First-principles data

amorphous InGaZnO4 of low density (5.53 g/cm³), Ga atom (bonded to 5 O at 1.86 to 2.13 Å), defect-free, quenched sample 3
functional: r2SCAN with semicore states
remark: such values missed their lab check; a learned potential made the glass
nuclear quadrupole coupling constant C_Q of ⁷¹Ga: 17.0 MHz

amorphous Ga2O3, Ga atom (bonded to 5 O; 3.06 Å from the defect) at interstitial H (charge -1; as a hydroxyl; nearest metals Ga at 2.6 Å, Ga at 2.6 Å, Ga at 2.8 Å, Ga at 2.9 Å and Ga at 3.1 Å)
functional: r2SCAN
remark: such values missed their lab check; a learned potential made the glass; metals trap two of the electrons, and in HSE06 such forms are almost never as stable as charge +1; includes a lasting rearrangement of the glass
nuclear quadrupole coupling constant C_Q of ⁷¹Ga: -16.9 MHz
electric-field-gradient (EFG) asymmetry η: 0.48